{"compound": "AlB2NSb2", "space_group": "P3m1", "method": "DFT-LDA", "D(E) averaged from about 0.2 eV below to about 0.2 eV above E_F [states/eV per atom]": 0.075}
{"compound": "SrCuSb", "space_group": "P4/nmm", "method": "DFT (PBEsol)", "density ρ [g cm⁻³]": 6.106, "average nearest-neighbour interatomic distance [angstrom]": 2.863, "lattice parameter along the a axis [angstrom]": 4.572, "unit-cell edge length c [angstrom]": 7.100, "Sb-site bond length averaged over the 4 nearest neighbours [angstrom]": 2.720}
{"compound": "Mn2FeZnC", "space_group": "P4/mmm", "method": "PBEsol+SOC", "D(E) averaged from about 0.2 eV below to about 0.2 eV above E_F [states/eV per atom]": 0.913, "max. atomic spin moment m_s [μ_B]": 2.232, "maximum on-site orbital magnetic moment (absolute value) [μ_B]": 0.063}
{"compound": "stannous telluride (SnTe)", "space_group": "Pm-3m", "system": "pressurized to 4 GPa", "method": "HSE06 hybrid DFT", "D(E) averaged from about 0.2 eV below to about 0.2 eV above E_F [states/eV per atom]": 0.574, "⟨v_F⟩ [10⁵ m/s]": 9.647}